- Cu₃Cr in No. 221: r2SCAN (remark: not the ground state) bulk modulus 136 GPa
- lithium tetracyanoborate in No. 215: PET-OMAD-S+D3(BJ) (machine-learned potential) bulk modulus 32 GPa
- AgSr₂LiP₂ in No. 187, on the lattice of LiBa2AgP2: SevenNet-0 (machine-learned potential) bulk modulus 26 GPa
- ZnCu₂SiS₃Te in No. 1: PET-OMat-S (machine-learned potential) bulk modulus 67 GPa
- TlWCl₆ in No. 216: PET-MAD-S 1.6 (machine-learned potential) bulk modulus 12 GPa
- W₂Hf in No. 194: PBEsol bulk modulus 234 GPa
- TiNAt in No. 59, on the lattice of HfNAt: vdW-DF2 bulk modulus 18 GPa
- Hf2Co2Ag in P4/mbm: r2SCAN bulk modulus 156 GPa
- NiPtGeSi in No. 99: PET-OMat-S (machine-learned potential) bulk modulus 149 GPa
- Co₂Np in No. 166: PET-OMat-S (machine-learned potential) (remark: doubtful) bulk modulus 131 GPa
- Lu4FeZn3 in P4/mmm, on the lattice of Sc4FeZn3: PET-OMat-S (machine-learned potential) bulk modulus 112 GPa
- YbCs₂BrCl₃ in No. 65: MACE-MPA-0 (machine-learned potential) bulk modulus 16 GPa
- C₄H₁₂F₄O₂Se₂Sn₂ in No. 2: rVV10 bulk modulus 15 GPa
- Sn₂GaLu in No. 129: HISS bulk modulus 66 GPa
- VTlN₂ in No. 227: PBEsol bulk modulus 117 GPa
- AuTlSe in No. 129: rev-vdW-DF2 bulk modulus 37 GPa
- Ag8In in I4/mmm: PET-MAD-S 1.6 (machine-learned potential) bulk modulus 83 GPa
- ZnRhTe in F-43m: SOGGA bulk modulus 128 GPa
- SrAg2Te2 in I4/mmm: HSE06 bulk modulus 43 GPa
- PtHf₃ in No. 223: PBEsol bulk modulus 156 GPa
- MgGeS₂ in No. 123: r2SCAN bulk modulus 74 GPa
- LiCa in No. 221: PBEsol bulk modulus 17 GPa
- Sr3GeS in Pm-3m: PBEsol bulk modulus 34 GPa
- YCoAl2 in Cmcm: PET-OMat-S (machine-learned potential) bulk modulus 87 GPa
- Fe₅Ge₇ in No. 107: MACE-MPA-0 (machine-learned potential) bulk modulus 95 GPa
- cubic perovskite silver tantalate, on the lattice of KTaO3: LDA bulk modulus 212 GPa
- NiAgCo₂ in No. 123: EAM (force field) bulk modulus 146 GPa
- Pt₅Co in No. 123: EAM (force field) bulk modulus 269 GPa
- NiAu₅Sb in No. 123, on the lattice of Au5NiAs: PBEsol bulk modulus 176 GPa
- ScSb2 in P4/nmm: PBEsol bulk modulus 73 GPa
- CO2 in P42/mnm: LDA bulk modulus 17 GPa; vs experiment: CO2 (I, Pa-3): bulk modulus 6.1 GPa
- Al₂Sr in No. 191: PBEsol bulk modulus 35 GPa